First-principles data

The initial uptake of MoCl5 after the inhibitor p-toluidine (100 Pa; a layer with a one-molecule gap in each cell wherever it stays) on pristine Mo(110) compared with an amorphous Si$_{3}$N$_{4}$ surface carrying 4.3 NH$_{2}$ and 4.3 NH groups per nm² (precursor partial pressure 10 Pa) was studied in transition-state theory on rev-vdW-DF2//r2SCAN+rVV10 (no better than guessing on published processes) (remark: this method missed its lab check on sticking probabilities; first steps on ideal surfaces, not a film's selectivity; one patch of a glass that a learned potential made; the slab has a lower form; this approach missed its lab check on selectivity; uptake on Mo(110) may be too high; uptake on Si3N4 may be too high), where its log10 of the uptake selectivity for Mo(110) over Si$_{3}$N$_{4}$ (ratio of rates) at 250 °C equals 0.0 and its log10 of the uptake selectivity for Mo(110) over Si$_{3}$N$_{4}$ (ratio of rates) at 400 °C equals 0.5.